Computed values

DFT-r2SCAN run on orthorhombic Ga2CoY (Cmcm, #63) finished: modulus of rigidity (G) = 41.9 GPa, Young's modulus E = 110 GPa
r2SCAN+rVV10 run on rhombohedral KZn2BO3Cl2 (R32, #155) finished: modulus of rigidity (G) = 14 GPa, Young's modulus E = 36 GPa
DFT-r2SCAN run on tetragonal In2TiLi (P4/mmm, #123) finished: modulus of rigidity (G) = 38 GPa, Young's modulus E = 95 GPa
DFT-r2SCAN run on orthorhombic AuAgGd (Pnma, #62) finished: modulus of rigidity (G) = 27 GPa, Young's modulus E = 75 GPa